1. SbAsSe3 (Pnma): HSE06+D3 mean atomic volume 24.1 A^3/atom
2. YbMgHf2S6 (C2/m): r²SCAN mean atomic volume 22.7 A^3/atom
3. Ge4Se7F2 (C222_1, No. 20): r²SCAN+rVV10 volumetric mass density 4.55 g/cm^3, E_compound − E_competing phases 16 meV atom⁻¹, atomisation energy per atom 3.56 eV atom⁻¹
4. BaIr2Zn3 (P6/mmm, No. 191): r²SCAN volumetric mass density 10.45 g/cm^3, atomisation energy per atom 3.67 eV atom⁻¹, density of states at the Fermi level 0.32 per eV per atom
5. InAlP2 (I-42d, No. 122): r²SCAN+rVV10 mean atomic volume 22.8 A^3/atom
6. Ni8Al2Si (101) (P4/mmm, No. 123): r²SCAN surface formation energy 2.40 J/m²
7. BaSm2PdO5 (P4/mbm, No. 127): r²SCAN (remark: 4f moments left out) net magnetization 0.00 μB/atom
8. CdZnSe2 (P-4m2, No. 115): r²SCAN+rVV10 net magnetization 0.00 μB/atom
9. NiB (Pnma), (100) surface, no spin: r²SCAN surface formation energy 1.96 J/m²
10. Zr6CuAu2 (001) (Fmmm, No. 69): r²SCAN surface formation energy 1.59 J/m²
11. Rb10LaIr9O30 (R-3m): r²SCAN (remark: the magnetic order is undecided) net magnetization 0.00 μB/atom
12. Ca2AgSi2 (C2/m): GGA-PBEsol net magnetization 0.00 μB/atom
13. Ti2W (01-12) (P-3m1, No. 164): r²SCAN surface formation energy 2.32 J/m²
14. BaSrGe3 (010) (Cmcm, No. 63): r²SCAN surface formation energy 0.44 J/m²
15. Ba2SrSc2WO9 (P-3m1, No. 164), ion: H, by: interstitial, directions: 1: HSE06 (on a learned potential's structures, which DFT didn't relax again where its forces were small, with any size correction from that potential's own relaxations, and in HSE06's lattice) HSE06-calculated migration energy E_m of H_i along the easiest route 0.33 eV
16. KAs3O6 (P21): HSEsol net magnetization 0.00 μB/atom
17. CaY2Se4 (I-42d): r²SCAN+rVV10 net magnetization 0.00 μB/atom
18. Ag11Cd6HfSn5MoTe12Se12 (P1, No. 1): HSE computed E_g (direct) 0.56 eV
19. In8As7PS32 (P-4, No. 81): r²SCAN+rVV10 net magnetization 0.00 μB/atom
20. CsCdScSeS2 (Cmc21): HSE computed E_g (direct) 3.12 eV, volumetric mass density 4.25 g/cm^3
21. BaLa7SbAs5S2 (Pmma, No. 51): r²SCAN+rVV10 computed bandgap energy 0.00 eV
22. AcAt3 (P6_3/m, No. 176): r²SCAN+rVV10 mean atomic volume 45.2 A^3/atom
23. RhPd2As6 (P21/c): r²SCAN bulk elastic modulus 129 GPa
24. Cu2MgI4 (I-42m, No. 121): r²SCAN+rVV10 volumetric mass density 4.95 g/cm^3, E_compound − E_competing phases 55 meV atom⁻¹, atomisation energy per atom 2.85 eV atom⁻¹
25. NaBa2Sr2SiS4 (P-42m, No. 111): r²SCAN net magnetization 0.00 μB/atom
26. Pd5HgP (P4/mmm): r²SCAN mean atomic volume 15.7 A^3/atom
27. K8Bi7SbO24 (R3, No. 146): HSE computed band-gap energy (incl. SOC) 2.85 eV, volumetric mass density 5.62 g/cm^3, E_compound − E_competing phases 1 meV atom⁻¹
28. Ir3Si (P4/mbm), (201) surface: r²SCAN (remark: on (201), next to Ir) r2SCAN activation energy for H2O dissociation from the gas phase 0.18 eV, DFT-r2SCAN reaction barrier for H2O dissociation from the adsorbed molecular precursor 0.83 eV, TS energy for H2O bond scission calculated with the r2SCAN meta-GGA 0.18 eV, r2SCAN energy of H2O fragments coadsorbed on neighboring sites -0.52 eV
29. Sc7Zr11HgB34Bi (P3m1): r²SCAN E_form -0.96 eV atom⁻¹
30. CdZnSn2O6 (Pmc2_1, No. 26): r²SCAN volumetric mass density 7.33 g/cm^3, E_compound − E_competing phases 55 meV atom⁻¹, atomisation energy per atom 4.27 eV atom⁻¹
31. Li4CaGd4Mg3Si4O16F8 (P1, No. 1): r²SCAN volumetric mass density 4.75 g/cm^3, E_compound − E_competing phases 21 meV atom⁻¹, atomisation energy per atom 5.95 eV atom⁻¹
32. HfSb2 (Cmcm, No. 63): r²SCAN+rVV10 E_form -0.37 eV atom⁻¹